First-principles data

We ran DD-RSH-CAM on nitrogen incorporated on the oxygen sublattice in lithium indium molybdenum oxide LiInMo₃O₈ [P3m1] (Wyckoff position 3d (0.5, 0.5, 0.32)) and found that its transition level above valence band (+1/0) is 0.67 eV, its transition level below conduction band (+1/0) is 2.47 eV, its transition level above valence band (0/-1) is 1.35 eV and its transition level below conduction band (0/-1) is 1.78 eV.

When the (0 0 1) surface plane of ordered Cd₀.₂₅Zn₀.₇₅Se [P4̄m2] (outermost layer half a plane of Zn, subsurface Se, Zn, Se and Cd, from the bulk band edges) is calculated with r²SCAN+rVV10, the electron affinity is 4.18 eV.

We ran r²SCAN+rVV10 with HSE06 band edges on a silver-on-niobium antisite in silver niobium sulfide Ag₃NbS₄ [P4̄3m] (in the growth regime where the defect forms most readily) (remark: further charges may be stable) and found that its formation energy with Fermi level at valence band top (charge +2) is 2.87 eV, its formation energy with Fermi level at valence band top (charge +1) is 2.88 eV, its formation energy with Fermi level at valence band top (charge 0) is 3.08 eV, its formation energy with Fermi level at valence band top (charge -1) is 3.87 eV, its formation energy with Fermi level at valence band top (charge -2) is 5.76 eV and its formation energy with Fermi level at valence band top (charge -3) is 8.00 eV.

When a neutral boron vacancy in hafnium dodecaboride [Fm3̄m] (B-rich conditions) is calculated with DFT (r2SCAN), the formation energy is 2.76 eV.

When the (1 1 0) surface plane of intermetallic NbBe₁₂ [I4/mmm] (outermost layer 2 Be, subsurface 2 Be and 2 Be) is calculated with DFT (r2SCAN), the work function is 5.12 eV.

When an arsenic vacancy in Ca₂BiO₂(AsO₄) [Cmc2₁] is calculated with DD-RSH-CAM (remark: further charges may be stable), the transition level above valence band (+2/+1) is 1.43 eV, the transition level below conduction band (+2/+1) is 4.38 eV, the transition level above valence band (+1/0) is 2.09 eV, the transition level below conduction band (+1/0) is 3.72 eV, the transition level above valence band (0/-1) is 3.20 eV and the transition level below conduction band (0/-1) is 2.61 eV.

When the interchange of one Ca atom and one Li atom in lithium calcium nickel fluoride LiCaNiF₆ [P3̄1c] (charge: 0) is calculated with r²SCAN+U, the energy to exchange two nearby atoms is 1.67 eV.

We ran r²SCAN with HSE06 band edges on a lanthanum vacancy in orthorhombic lanthanum scandate (in the growth regime where the defect forms most readily) and found that its formation energy with Fermi level in mid gap is -0.10 eV.

We ran DFT (r2SCAN) on the (0 1 0) surface plane of intermetallic CaIrSn₂ [Cmcm] (outermost layer Ca, subsurface 2 Sn) and found that its outer atoms move out from slab middle (Ca) is -0.20 Å.

We ran hybrid DFT (HSE06) on Li on Zn's site next to a vacancy of In in InGaZnO4 [P2/m] (an ordered alloy) (remark: the host may rearrange around Li_Zn–v_In(-1); Li_Zn–v_In can rearrange into a lower defect) and found that its transition level above valence band (-1/-3) is 1.73 eV and its transition level below conduction band (-1/-3) is 1.25 eV.

We ran r²SCAN+rVV10 on the (011) surface of TeSe [P1] (ending in Te over Se and, on the other side, ending in Se over Te) and found that its mean surface energy is 0.36 J/m² and its mean tensile surface stress averaged over directions is 0.3 N/m.

We ran DFT (r2SCAN) on the (1 0 2̄) surface plane of tantalum sulfide Ta₂S₃ [P2₁/m] (outermost layer S, subsurface Ta (out of TaS) and S and, on the other side, outermost layer S (out of TaS), subsurface Ta, S, Ta, TaS and S) and found that its mean surface energy is 0.71 J/m² and its mean tensile surface stress averaged over directions is 0.5 N/m.

When the (3 1 0) surface plane of zinc beryllium sulfide Zn₃BeS₄ [P4̄3m] (outermost layer Zn (out of ZnBe), subsurface S (out of Zn₂S₂), ZnBe, S, ZnS₂ (out of Zn₂S₂) and S, from the bulk band edges) is calculated with hybrid DFT (HSE06), the electron affinity is 2.17 eV.

When phosphorus incorporated on the silicon sublattice in zinc silicate phase II is calculated with r²SCAN with HSE06 band edges, the transition level above valence band (+1/0) is 4.67 eV and the transition level below conduction band (+1/0) is 0.06 eV.

We ran r²SCAN+U on the bismuth manganese oxide BiMn₇O₁₂ [Cm] and found that its nearest neighbours (Mn–O) is 1.92 Å and its nearest neighbours (Bi–O) is 2.33 Å.

When the (001) surface of HoCo2Ge2 [I4/mmm] (ending in half a plane of Ho over Ge) is calculated with DFT (r2SCAN), the tensile surface stress averaged over directions is 0.4 N/m.

We ran hybrid DFT (HSE06) on the oxygen self-interstitial in columbite magnesium niobate and found that its emission width at 300 K (electron capture at charge +1) is 0.83 eV.

When Co vacancy in skutterudite Co2Ge3S3 [R-3] (site 18f at 0.0 0.5 0.76) is calculated with r²SCAN with HSE06 band edges (remark: further charges may be stable), the transition level above valence band (0/-1) is 0.29 eV and the transition level below conduction band (0/-1) is 0.90 eV.

We ran r²SCAN with HSE06 band edges on niobium incorporated on the titanium sublattice in copper magnesium titanium sulfide Cu₂MgTiS₄ [I4̄2m] (in the growth regime where the defect forms most readily) (remark: further charges may be stable) and found that its formation energy with Fermi level in mid gap is 0.93 eV.

We ran DFT (r2SCAN) on the (1 1 1) surface plane of manganese cobalt antimonide MnCoSb [Fm3̄m] (outermost layer 4 Mn, subsurface Co) and found that its work function is 3.68 eV.

We ran r²SCAN with HSE06 band edges on nitrogen incorporated on the oxygen sublattice in barium neodymium gallium oxide BaNdGaO₄ [P2₁2₁2₁] (4a site, fractional coordinates 0.16, 0.75, 0.47, growth limit where the defect forms most readily) and found that its formation energy with Fermi level in mid gap is 1.79 eV.

We ran r²SCAN+rVV10 on the cesium protactinium chloride CsPaCl₁₄ [P1] and found that its formation energy is -1.17 eV/atom.

When the (1 0 1̄) surface plane of yttrium gold sulfide Y₆AuS₅ [C2/m] (outermost layer Y₆AuS₅, subsurface Y₆AuS₅) is calculated with DFT (r2SCAN), the surface energy is 0.79 J/m2.

We ran hybrid DFT (HSE06) on the (0 1 0) surface plane of LuAP [Pnma] (outermost layer half a plane of LuO, subsurface O, from the bulk band edges) and found that its electron affinity is -1.23 eV.